Calculated properties

film of TaC(100) [Fm-3m] on TiC(100) [Fm-3m] by r2SCAN+rVV10 => work of separation 4.38 J/m², shortest nearest-neighbour distance across the interface 2.16 Å, CPD -0.890 eV
film of ZrO2(110) [P21/c] on Mg2PN3(100) [Cmc21] by r2SCAN+rVV10 => work of separation 1.63 J/m², shortest nearest-neighbour distance across the interface 2.02 Å, interfacial dipole shift 0.518 eV
Cmcm AgCuS(010) on P-4m2 AlInP2(100) [zincblende (110)], fit 3 by r2SCAN+rVV10 => work of separation 1.12 J/m², shortest nearest-neighbour distance across the interface 2.13 Å, interfacial dipole shift 0.460 eV
film of Ir3Si(101) [I4/mcm] on Cd(10-10) [P63/mmc] by r2SCAN+rVV10 => work of separation 2.80 J/m², shortest nearest-neighbour distance across the interface 2.71 Å, CPD 1.22 eV
I-4m2 KGa3(110) on F-43m InP(111)B by r2SCAN+rVV10 => work of separation 1.25 J/m², shortest nearest-neighbour distance across the interface 2.42 Å, interfacial dipole shift -1.38 eV
film of Co2MnSi(110) [Fm-3m] on NbTe4(110) [P4/mcc] by r2SCAN+rVV10 => work of separation 1.69 J/m², shortest nearest-neighbour distance across the interface 2.49 Å, CPD 0.823 eV
film of AlGa3N4(010) [Cm] [wurtzite (11-20)] on MnTiO3(01-12) [R-3] by r2SCAN+rVV10 => work of separation 2.73 J/m², shortest nearest-neighbour distance across the interface 1.82 Å, interfacial dipole shift 0.391 eV
film of GdVO4(100) [I41/amd] on YPO4(100) [I41/amd] by r2SCAN+rVV10 => work of separation 1.70 J/m², shortest nearest-neighbour distance across the interface 2.27 Å, interfacial dipole shift 0.00236 eV
film of Zn2V2O7(021) [C2/m] on La2Hf2O7(110) [Fd-3m] by r2SCAN+rVV10 => work of separation 0.822 J/m², shortest nearest-neighbour distance across the interface 1.88 Å, interfacial dipole shift 1.32 eV
Mo(110) coating on Ca-terminated orthorhombic perovskite-structured CaZrO3(010) by r2SCAN+rVV10 (remark: this method failed a lab check: a work of adhesion's change between two substrates) => work of separation 1.38 J/m², adhesion energy W_ad (capped at twice the metal's surface energy) 1.38 J/m², Young–Dupré contact angle 126 degrees
film of Sn(110) [I41/amd] on TiB(101) [Pnma], fit 3 by r2SCAN+rVV10 => work of separation 3.07 J/m², shortest nearest-neighbour distance across the interface 2.65 Å, CPD 0.650 eV
film of BiGaO3(001) [Pcca] on LuN(100) [Fm-3m] by r2SCAN+rVV10 => work of separation 0.928 J/m², shortest nearest-neighbour distance across the interface 2.15 Å, interfacial dipole shift 1.07 eV
Au(001) coating on rock salt-structured LiF(001) by r2SCAN+rVV10 (remark: this method failed a lab check: a work of adhesion's change between two substrates) => work of separation 0.410 J/m², adhesion energy W_ad (capped at twice the metal's surface energy) 0.412 J/m², Young–Dupré contact angle 135 degrees
film of NbGe2(10-10) [P6222] on PrH2(110) [Fm-3m] by r2SCAN+rVV10 => work of separation 2.09 J/m², shortest nearest-neighbour distance across the interface 1.73 Å, CPD 2.74 eV
Fm-3m InTe(110) on P21/m Pt6Si5(001) by r2SCAN+rVV10 => work of separation 1.60 J/m², shortest nearest-neighbour distance across the interface 2.68 Å, CPD -0.734 eV
Cmcm ZrGe2(010) on P42/nmc ZrO2(101), fit 3 by r2SCAN+rVV10 (remark: this method failed a lab check: work of separation) => work of separation 1.40 J/m²